We ran LDA on the (111) face of fluorite-type NiSi2 (9.4-Å-thick slab) and found that its work function is 4.72 eV. Experiment gives NiSi2 (Fm-3m) a work function of 5.03 eV. We ran PBE on a thin film exposing the (100) face of HfSi (around 10 angstroms thick, outermost hafnium swapped out for titanium) and found that its work function is 3.15 eV. We ran r²SCAN on the (11-20) face of theta-TaN [P-6m2, #187] (7.3-Å-thick slab) and found that its work function is 4.55 eV. Experiment gives TaN (phase not stated) a work function of 4.3 eV (film, approximate, gate metal). We ran revPBE on a thin film exposing the (11-20) face of Si3C (around 8 angstroms thick, outermost silicon swapped out for tin) and found that its work function is 3.87 eV. When the (10-10) surface of NiAs-type NiTe [P63/mmc] (10.3 Å film) is calculated with LDA, the work function is 4.80 eV. When the (100) face of Pd2CaSi2 [I4/mmm, #139] (6.2-Å-thick slab) is calculated with LDA, the work function is 3.91 eV. When the (10-10) face of Co2FeSi6 [P-3m1, #164] (6.5-Å-thick slab) is calculated with PBE (remark: doubtful), the work function is 4.54 eV. We ran PBEsol on the (001) face of IrNbSi [Pnma, #62] (3.6-Å-thick slab) and found that its work function is 4.25 eV. When the (001) face of B20 CoSi [P213, #198] (8.8-Å-thick slab) is calculated with rSCAN, the work function is 4.60 eV. In experiments on CoSi (P213), the work function is 4.87 eV (polycrystal). We ran PBE on the (11-20) face of In3AgNi [P3m1, #156] (9.3-Å-thick slab) and found that its work function is 4.22 eV. We ran PBE on an atomically thin sheet of YCI and found that its work function is 4.37 eV. When the (110) face of ZrHfN2 [P4/mmm, #123] (4.5-Å-thick slab) is calculated with LDA, the work function is 2.43 eV.